According to RPBE//r2SCAN+rVV10, the reaction Sc(PMe3)* + 3 F* → Sc vacancy + ScF3(PMe3)(g) at a top Sc atom (originally bonded to 5 F) on fivefold site on the (100) surface of ScF3 (1.62 nm² cell) (remark: not checked against measurements; the vacancy's form may be peculiar to r2SCAN+rVV10) has an etch product desorption energy of 4.31 eV.
At the RPBE//r2SCAN+rVV10 level, the reaction Ga(CH3)3* → Ga vacancy + Ga(CH3)3(g) at a top Ga atom (originally bonded to 5 F) on amorphous GaF3 model (1.39 nm² cell) (remark: not checked against measurements; a state may be metastable; one site of one small amorphous model) shows an etch product desorption energy of 1.40 eV.
At the HSE06-D3(BJ)//r2SCAN+rVV10 level, the reaction Al(Me2amd)3* → Al vacancy + Al(Me2amd)3(g) (Me2amd = N,N'-dimethylacetamidinate) at a top Al atom (originally bonded to 2 O and 2 F) on amorphous Al2O3 with 7.2 F per nm² (1.11 nm² cell) (remark: not checked against measurements; crowded by its periodic images; one patch of a glass that a learned potential made; the surface is metastable, as it has a lower form) shows an etch product desorption energy of 3.19 eV.
According to HSE06-D3(BJ)//r2SCAN+rVV10, the reaction Al(Me2amd)3* → Al vacancy + Al(Me2amd)3(g) (Me2amd = N,N'-dimethylacetamidinate) at a top Al atom (originally bonded to 5 F) on five-coordinate site of α-AlF3(01-12) (1.92 nm² cell) (remark: not checked against measurements; a state may be metastable) has an etch product desorption energy of 4.09 eV.
According to RPBE//r2SCAN+rVV10, the reaction Hf(OCH3)2* + 2 F* → Hf vacancy + HfF2(OCH3)2(g) at a top Hf atom (originally bonded to 5 F and 1 O) on amorphous HfO2 (6.7 F nm⁻²) (1.19 nm² cell) (remark: not checked against measurements; one patch of a glass that a learned potential made; the surface is metastable, as it has a lower form) has an etch product desorption energy of 1.73 eV.
At the rev-vdW-DF2//r2SCAN+rVV10 level, the reaction In(C2H5)* + 2 F* → In vacancy + InF2(C2H5)(g) at a top In atom (originally bonded to 3 O and 3 F) on fluorinated bixbyite In2O3(111), with 3.4 F per nm² (1.78 nm² cell) (remark: not checked against measurements; a state may be metastable) shows an etch product desorption energy of 4.00 eV.
According to RPBE//r2SCAN+rVV10, the reaction Hf(OCH3)2* + 2 F* → Hf vacancy + HfF2(OCH3)2(g) at a top Hf atom (originally bonded to 6 F) on (100)-oriented HfF4 surface (1.52 nm² cell) (remark: not checked against measurements; a state may be metastable) has an etch product desorption energy of 1.04 eV.
According to RPBE//r2SCAN+rVV10, the reaction Ga(SCH3)* + 2 F* → Ga vacancy + GaF2(SCH3)(g) at a top Ga atom (originally bonded to 3 F and 2 O) on fluorinated β-phase Ga2O3(010) with 11.6 F per square nanometre (1.37 nm² cell) (remark: not checked against measurements; the surface is metastable, as it has a lower form) has an etch product desorption energy of 2.48 eV.
According to HSE06-D3(BJ)//r2SCAN+rVV10, the reaction HfI4* → Hf vacancy + HfI4(g) at a top Hf atom (originally bonded to 6 F) on amorphous HfF4 model (1.39 nm² cell) (remark: not checked against measurements; a state may be metastable; one site of one small amorphous model) has an etch product desorption energy of 1.95 eV.
According to RPBE//r2SCAN+rVV10, the reaction ZrCl* + 3 F* → Zr vacancy + ZrF3Cl(g) at a top Zr atom (originally bonded to 6 F) on (-111) face of β-ZrF4 (1.80 nm² cell) (remark: not checked against measurements) has an etch product desorption energy of 0.40 eV.
According to RPBE//r2SCAN+rVV10, the reaction Mg(HCOO)* + Cl* → Mg vacancy + MgCl(HCOO)(g) at a top Mg atom (originally bonded to 5 Cl) on (10-14)-oriented MgCl2 surface (1.56 nm² cell) (remark: not checked against measurements) has an etch product desorption energy of 1.71 eV.
According to HSE06-D3(BJ)//r2SCAN+rVV10, the reaction Hf* + 4 F* → Hf vacancy + HfF4(g) at a top Hf atom (originally bonded to 6 F) on amorphous HfOF2 model (1.39 nm² cell) (remark: not checked against measurements; one site of one small amorphous model) has an etch product desorption energy of 2.54 eV.
At the HSE06-D3(BJ)//r2SCAN+rVV10 level, the reaction Zn(CF3COO)2* + 2 H* (on O) → Zn vacancy holding 2 H + Zn(CF3COO)2(g) at a top Zn atom (originally bonded to 3 O) on bare (10-10) surface of wurtzite ZnO (1.34 nm² cell) (remark: not checked against measurements; a state may be metastable) shows an etch product desorption energy of 4.18 eV.
At the RPBE//r2SCAN+rVV10 level, the reaction LaCl2* + F* → La vacancy + LaFCl2(g) at a top La atom (originally bonded to 9 F) on (0001)-oriented LaF3 surface (1.33 nm² cell) (remark: not checked against measurements) shows an etch product desorption energy of 3.03 eV.
According to RPBE//r2SCAN+rVV10, the reaction Li(C2H5)* → Li vacancy + Li(C2H5)(g) at a top Li atom (originally bonded to 5 F) on LiF(100) (1.18 nm² cell) (remark: not checked against measurements) has an etch product desorption energy of 2.04 eV.
According to HSE06-D3(BJ)//r2SCAN+rVV10, the reaction Zn(acac)* + F* → ZnF(acac)(g) at the added Zn atom (originally bonded to 5 F) on ZnF2(110) with an extra ZnF2 formula unit (1.65 nm² cell) (remark: not checked against measurements) has an etch product desorption energy of 2.56 eV.
According to rev-vdW-DF2//r2SCAN+rVV10, the reaction Ni(CH3)* + Cl* → NiCl(CH3)(g) at the added Ni atom (originally bonded to 4 Cl) on NiCl2(10-14) with an extra NiCl2 formula unit (1.44 nm² cell) (remark: not checked against measurements; another spin state is close in energy) has an etch product desorption energy of 1.99 eV.
According to RPBE//r2SCAN+rVV10, the reaction ZrCl3* + F* → Zr vacancy + ZrFCl3(g) at a top Zr atom (originally bonded to already come out onto the surface, 6.4 Å from its site, and has 6 F) on fluorinated (-111) surface of monoclinic ZrO2 with 18.0 F atoms per nm² (in a rebuilt form of the surface, 1.33 nm² cell) (remark: not checked against measurements; the surface has many rebuilt forms, and lower ones may exist; the surface is metastable, as it has a lower form) has an etch product desorption energy of 0.60 eV.